Calculated properties

Within r²SCAN, ScZrCoZn (P4mm) ([001]–[100] shear strain: +1.5%) is found to have a magnetic moment per atom of 0.20 μB per atom. Within MS0, MnCoPtAl (F-43m) is found to have a density of states within about 0.2 eV of the Fermi energy of 0.224 states/eV per atom, an average vF of 7.256 10⁵ m/s, a spin polarization near EF of 84.92 % and a largest local spin magnetic moment μ_spin of 3.514 Bohr magnetons.